First-principles data

Within PBEsol+U+SOC, ilmenite-type Cl$_3$MnNa is found to have a largest spin moment on one atom of 4.647 μB and a largest orbital moment on one atom, in size of 0.002 μB.
Within PET-OMAD-S (machine-learned potential), AlAs$_4$BGaIn in No. 6 is found to have a volume of 21 Å³ per atom.